First-principles data

Crystal  Space group  Functional  r2SCAN band gap without spin-orbit coupling [eV]  measured
C6H18B10O2  P-1  DFT-r2SCAN  5.45  -
rubidium sodium thallium fluoride (Rb2NaTlF6)  Fm-3m  DFT-r2SCAN  4.41  -
barium tungsten oxide (Ba11W4O23)  P1  DFT-r2SCAN  3.58  -
cesium yttrium antimonide (Cs3YSb2)  Ibam  DFT-r2SCAN  1.21  -
Ir2S2BrCl  Pmm2  DFT-r2SCAN  0.32  -
Ba2(H2PO3)2(C2O4)  C2/c  DFT-r2SCAN  4.11  -
AgIn2AsTe2  I-4m2  DFT-r2SCAN  0.14  -
As2Se2S  R-3m  DFT-r2SCAN  0.63  As2Se2S (amorphous): optical gap = 1.94 eV